Computed values

1. Cl-for-O substitution in amorphous Ga-Zn oxide with 1 Ga to every 2 Zn, site: O, original coordination: 4 Zn (1.90, 1.92, 1.95, 2.04 Å): HSE06 (relaxed in HSE06) (remark: a learned potential made the glass; not checked against measurements; one site in one model; may include the glass's own relaxation; includes a lasting rearrangement of the glass) Fermi level, counted upwards from the conduction band minimum, at which the ion takes two electrons and parts into a neutral O vacancy and a distant ion (charge +1) -0.35 eV
2. aqueous [As(C6H4O2)(OH)4]⁻ + C6H6O2 ⇌ [As(C6H4O2)2(OH)2]⁻ + 2 H2O, ligand, in any protonation state: catecholate: LC-ωPBE-D3(BJ)/SMD//B3LYP-D4 with no outer waters (remark: not checked against measurements, and ωB97M-V/SMD's mean absolute error on binding constants is 9.3 log units) log10 of the equilibrium constant at 25 °C 6.7
3. amorphous HfO2 surface at a coverage of 6.7 OH per nm², Sn atom (bonded to 4 Cl, and to 2 O of the surface) of intact adsorbed SnCl4, adsorption density 0.84 nm⁻²: r²SCAN ΔSCF on r²SCAN+rVV10 geometries (remark: not checked against measurements; one small patch, and a learned potential made the glass) core-level Sn 3d5/2 binding-energy shift (relative to Sn bonded to 4 Cl in gaseous SnCl4) -3.03 eV, initial-state part of the Sn 3d5/2 shift (relative to Sn bonded to 4 Cl in gaseous SnCl4) -1.95 eV, final-state (screening) part of the Sn 3d5/2 shift (relative to Sn bonded to 4 Cl in gaseous SnCl4) -1.08 eV
4. Os (P6_3/mmc, No. 194), La_Os at the (0001) I2 stacking fault: r2SCAN meta-GGA (remark: not checked against measurements) segregation energy (on the site nearest the fault plane, negative if bound) -1.663 eV